DFT results

Ti substituting for Si (Ti_Si) in HP2-SiS2 [P21/c, no. 14] (4e site at (0.37, 0.13, 0.0), most favorable growth conditions for the defect) was studied in r2SCAN with HSE06 band edges, where its E_f(q = 0, EF = E_VBM) equals 0.75 eV, its E_f(q = -1, EF = E_VBM) equals 3.73 eV and its E_f(q = -2, EF = E_VBM) equals 8.06 eV.
Within r2SCAN+rVV10 with HSE06 band edges, a Zn-on-Sn antisite defect (Zn_Sn) in BaZnSnS4 [Fdd2, no. 43] (site 16b, x/a = 0.07, y/b = 0.38, z/c = 0.29) (remark: further charges may be stable) is found to have a transition level (0/2+) above Ev of 0.52 eV, a transition level (0/2+) below Ec of 2.89 eV, a double acceptor level (2-/1-) above Ev of 1.86 eV and a double acceptor level (2-/1-) below Ec of 1.56 eV.
Within r2SCAN meta-GGA, Ba3Nb6Si4O26 (0001) [P-62m, no. 189] (6 O termination above 3 Nb, from the bulk band edges) is found to have an electron affinity χ of 5.46 eV.
Within r2SCAN+U, a neutral missing As atom (V_As) in Ni5O4(AsO4)2 [C2, no. 5] (As-rich growth conditions) is found to have a change in total magnetization of -1 Bohr magnetons.